With LDA, we obtain for Fe₄Ni₂AlGa [No. 115] (1 + 1 superlattice) an average DOS within approximately ±0.4 eV of the Fermi level of 0.778 states/eV per atom, a spin polarization near the Fermi level of -32.50 % and a largest local magnetic moment (spin contribution) of 2.572 μB.
Calculations on La₂AgAuIn₆ [No. 99] (1 + 1 superlattice) with r2SCAN (remark: doubtful: differences from other cells or methods may come from unequal k-meshes, smearings or other settings) yield an average DOS within approximately ±0.4 eV of the Fermi level of 0.329 states/eV per atom.
Calculations on Hf₂TaNbSi₂ [No. 28] (1 + 1 superlattice) with PBEsol yield an average DOS within approximately ±0.4 eV of the Fermi level of 0.531 states/eV per atom.
Calculations on MnAg₄ZnAl₂ [No. 123] with PBEsol yield an average DOS within approximately ±0.4 eV of the Fermi level of 0.371 states/eV per atom, a spin polarization near the Fermi level of -22.75 % and a largest local magnetic moment (spin contribution) of 3.548 μB.